ωB97X-D3(BJ) gives gaseous WCl5(NCO) (name: pentachloro(isocyanato)tungsten) a Hirshfeld charge of the tungsten atom of 0.63 e, a Hirshfeld charge q(Cl) per atom of -0.11 e and a Hirshfeld charge on the isocyanato ligand of -0.11 e.